ErAu (Cmcm, #63) was studied in r²SCAN, where its ρ × λ (worst axis) equals 17.2 ×10⁻¹⁶ Ω m².
Tl₂MgGeSe₄ (I4̄2m, #121) was studied in r2SCAN+rVV10 shifted to the HSE06 gap, where its refractive index at 589 nm (E ⊥ c) equals 3.37 and its index of refraction for c-polarized light (589 nm) equals 3.25.
Within r²SCAN, Ta₈Nb₂Al (P1̄, #2) is found to have an absolute value of eQV_zz/h at the aluminum nucleus of 7.25 MHz and a frequency of the uppermost Al NQR line of 2.17 MHz.
Ti₃NbZn₂ (Cmmm, #65) was studied in r²SCAN, where its average Bader charge of Ti equals 1.00 e, its average Bader charge of Nb equals -0.85 e and its average Bader charge of Zn equals -1.08 e.
LiTl3Cr2Cl9 (P-3m1) was studied in r2SCAN+U shifted to the HSE06 gap, where its refractive index extrapolated to infinite wavelength equals 2.73, its optical permittivity ε_opt equals 7.45, its refractive index at 589 nm equals 1.82, its optical birefringence (λ → ∞) equals 1.312, its birefringence Δn at 589 nm equals 0.877 and its direct absorption onset at α = 1 μm⁻¹ equals 0.58 eV.
Gd3Lu5O12 (P1) was studied in r²SCAN, where its second-order elastic constant C24 equals 0.5 GPa, its second-order elastic constant C25 equals 0.6 GPa, its second-order elastic constant C26 equals -8.9 GPa, its second-order elastic constant C34 equals 1.0 GPa, its second-order elastic constant C35 equals 0.8 GPa and its second-order elastic constant C36 equals 8.6 GPa.
Within r²SCAN, Mo₅GeB₂ (I4/mcm, #140) is found to have an average Bader charge of Mo of 0.55 e, an average Bader charge of Ge of -0.85 e and an average Bader charge of B of -0.95 e.
Within r²SCAN, Cu7Ag (C2/m) is found to have a PDOS(E_F) of copper 3d orbitals per eV per atom of Cu of 0.089 and a PDOS(E_F) of silver 4d orbitals per eV per atom of Ag of 0.053.
Within r²SCAN, Mn₃CoAsP₃ (Pm, #6) is found to have a ρ × λ (worst axis) of 153 ×10⁻¹⁶ Ω m².
CsDy₂Ag₃Te₅ (Cmcm, #63) was studied in r2SCAN+rVV10 shifted to the HSE06 gap, where its a-axis refractive index at 589 nm equals 3.51, its index of refraction for b-polarized light (589 nm) equals 3.41 and its index of refraction for c-polarized light (589 nm) equals 3.63.
Tl₂Ba₂Ca₃Cu₄O₁₂ (Tl-2234) was studied in r2SCAN+U, where its highest spin moment in any atom-centred sphere equals 0.55 μB.
Rb₂CuMgCl₅ (Cmc2₁, #36) was studied in r2SCAN+rVV10, where its average atomic basin volume of rubidium from Bader analysis equals 26.4 Å3, its average atomic basin volume of copper from Bader analysis equals 16.4 Å3, its average atomic basin volume of magnesium from Bader analysis equals 5.7 Å3 and its average atomic basin volume of chlorine from Bader analysis equals 31.6 Å3.